DFT results

1. NSiZr2 (R-3m): LDA lowest zone-centre optic mode frequency (negative when imaginary) 140.9 cm-1
2. Au3LiY4 (P4/mmm), +1.2% biaxial strain in the (001) plane: PET-OMat-S (machine-learned potential) V/N 24.1 Å^3/atom